First-principles data

| compound | space group | case | method | result | expt. |
|---|---|---|---|---|---|
| Al3 As2 P1 | I4̄m2, no. 119 | - | DFT (PBEsol) | density 3.282 g/cm³; mean distance to the nearest neighbour 2.420 Å; lattice constant a 3.970 Å; lattice constant c 16.80 Å; mean distance from the As site to its 4 nearest neighbours 2.449 Å | - |
| N2 Sc1 Y1 | P3m1, no. 156 | - | DFT (PBEsol) | density 4.439 g/cm³; mean distance to the nearest neighbour 2.179 Å; lattice constant a 3.835 Å; lattice constant c 4.755 Å; mean distance from the Sc site to its 4 nearest neighbours 2.197 Å | - |
| beta-tin Ge | I4₁/amd, no. 141 | - | DFT (PBEsol) | density 6.576 g/cm³; mean distance to the nearest neighbour 2.656 Å; lattice constant a 5.125 Å; lattice constant c 2.793 Å; shortest distance from Ge to another atom 2.656 Å | Ge (Fd-3m): density 5.323 g/cm³ (at STP) |
| galena (PbS) | Fm-3m | - | DFT (PBEsol) | density 7.727 g/cm³; mean distance to the nearest neighbour 2.951 Å; lattice constant a 5.903 Å; mean distance from the S site to its 6 nearest neighbours 2.951 Å | density 7.5973 g/cm³ (cubic), a = 5.94 Å (300 K) |
| bcc Ta | - | +0.5% biaxial strain in the (001) plane | DFT (PBEsol) | density 16.94 g/cm³; mean distance to the nearest neighbour 2.846 Å; shortest distance from Ta to its first shell of neighbours 2.846 Å; longest distance from Ta to its first shell of neighbours 2.846 Å; strain normal to the (001) plane -0.593 % | unstrained Ta (cubic, Im-3m): density 16.6 g/cm³ |
| Si1 Zr3 | Pm3̄m, no. 221 | - | DFT (PBEsol) | density 6.496 g/cm³; mean distance to the nearest neighbour 3.010 Å; lattice constant a 4.257 Å; mean distance from the Si site to its 12 nearest neighbours 3.010 Å | - |
| Cd1 O2 Zn1 | I4₁/amd, no. 141 | - | r2SCAN meta-GGA | density 7.525 g/cm³; mean distance to the nearest neighbour 2.096 Å; lattice constant a 4.580 Å; lattice constant c 8.829 Å; mean distance from the Cd site to its 6 nearest neighbours 2.326 Å | - |
| Ca4 O3 Se1 | Pm3̄m, no. 221 | - | DFT (PBEsol) | density 3.480 g/cm³; mean distance to the nearest neighbour 2.578 Å; lattice constant a 5.156 Å; mean distance from O to its 6 nearest neighbours 2.578 Å; mean distance from Se to its 6 nearest neighbours 2.578 Å | - |
| A15 Nb₃Os | Pm3̄n, no. 223 | - | DFT (PBEsol) | density 11.67 g/cm³; mean distance to the nearest neighbour 2.631 Å; lattice constant a 5.111 Å; mean distance from the Os site to its 12 nearest neighbours 2.857 Å | density 11.59 g/cm³, a = 5.136 Å (Cr3Si type (A15)) |
| Au1 Cu2 Y3 | P3̄m1, no. 164 | - | DFT (PBEsol) | density 7.806 g/cm³; mean distance to the nearest neighbour 2.941 Å; lattice constant a 4.904 Å; lattice constant c 6.034 Å; mean distance from Cu to its 8 nearest neighbours 3.005 Å; mean distance from Au to its 8 nearest neighbours 3.015 Å | - |
| rock-salt HfC | - | +1% biaxial strain in the (001) plane | DFT (PBEsol) | density 12.74 g/cm³; mean distance to the nearest neighbour 2.294 Å; shortest distance from C to its first shell of neighbours 2.294 Å; longest distance from C to its first shell of neighbours 2.326 Å; strain normal to the (001) plane -0.389 % | unstrained HfC (fcc, Fm-3m): density 12.67 g/cm³ |
| alpha-Ca | - | - | DFT (PBEsol) | density 1.638 g/cm³; mean distance to the nearest neighbour 3.858 Å; lattice constant a 5.457 Å; mean distance from the Ca site to its 12 nearest neighbours 3.858 Å | density 1.54 g/cm³ (cubic), a = 5.588 Å (ccp, 298 K, average of several determinations) |